Q: What does r²SCAN+rVV10 give for a-Hf0.85Zr0.09Sc0.06OxNy (N/(N+O) = 0.5) (remark: a learned potential made the glass; this method failed its lab check; its conductivities tend to be low)?
A: The Allen-Feldman thermal conductivity (100 K) is 0.410 W/(m K), the Allen-Feldman thermal conductivity (150 K) is 0.558 W/(m K), the Allen-Feldman thermal conductivity (200 K) is 0.674 W/(m K), the Allen-Feldman thermal conductivity (250 K) is 0.760 W/(m K), the Allen-Feldman thermal conductivity (400 K) is 0.901 W/(m K) and the Allen-Feldman thermal conductivity (500 K) is 0.945 W/(m K).

Q: What does r²SCAN+rVV10 give for a-As5Ge19In16Se60 (remark: a learned potential made the glass)?
A: The harmonic heat capacity (100 K) is 0.212 J/(g K), the harmonic heat capacity (150 K) is 0.251 J/(g K), the harmonic heat capacity (200 K) is 0.270 J/(g K), the harmonic heat capacity (250 K) is 0.280 J/(g K), the harmonic heat capacity (300 K) is 0.285 J/(g K) and the harmonic heat capacity (400 K) is 0.291 J/(g K).

Task: estimate the r2SCAN result for Co18Fe71Nb11 metallic glass (remark: a learned potential made the glass; some cells are partly ordered).
Answer: harmonic heat capacity (100 K) 0.235 J/(g K), harmonic heat capacity (150 K) 0.311 J/(g K), harmonic heat capacity (200 K) 0.349 J/(g K), harmonic heat capacity (250 K) 0.369 J/(g K), harmonic heat capacity (300 K) 0.381 J/(g K) and harmonic heat capacity (400 K) 0.394 J/(g K)

Q: What does r²SCAN with HSE06's shift give for amorphous As31Ge14Te55 (remark: a learned potential made the glass; this method failed a lab check: Tauc gap, between like materials)?
A: The calculated Tauc gap is 0.674 eV.